formula & case & method & remark & lattice vector length along the metal-oxygen chain axis [Å] & cell length along the halogen-bridged axis [Å] & vertical centre-to-centre distance between the highest and lowest atoms [Å] & M–M bond alternation across the halogen bridges, long minus short [Å] & in-plane 2D electric polarization [pC/m] & cation effective charge over the full polar displacement [e] \\
\hline
an NbOI2-type monolayer of NbOCl2 & at -2% strain along the metal-oxygen chain axis with the other axis held, relaxed from a polar start & DFT-r2SCAN & not checked against measurements & 3.803 & 6.712 & 3.91 & 0.845 & 57 & 10.5 \\